Calculations on a surface Mo atom (bonded to 10 Mo, and to Si of the adsorbate; level with the adsorbate-free surface's top heavy atom; one of 2 alike) beside the adsorbed product of the step SiMe3* → SiMe2* + Me* (earlier: SiMe3(NMe2) dissociates at its bond to NMe2) on bare Mo(110) slab (coverage 0.89 per nm²) with RPBE ΔSCF on r2SCAN+rVV10 geometries (remark: its lab check passed, but had no case like this; the product may have lower forms) yield a binding energy of the Mo 3d5/2 photoemission line (zero at the Fermi level, calibrated using one measured line) of 227.62 eV and a Mo 3d5/2 core-level shift with respect to the substrate line of -0.28 eV. Calculations on a Mo atom (in F5Mo; bonded to 5 F, and to N of the surface) of the adsorbed product of the step MoF6 → MoF5* + F* on clean (100)-oriented TiN surface (coverage 0.86 per nm²) with RPBE ΔSCF on r2SCAN+rVV10 geometries (remark: its lab check passed, but had no case like this; the program warned about the relaxation's electronic state; may be in another magnetic state; its calibration, in a metal, may not carry over; the product may have lower forms; less sure for a transition metal in a compound) yield a binding energy of the Mo 3d5/2 photoemission line (zero at the Fermi level, calibrated using one measured line) of 228.81 eV.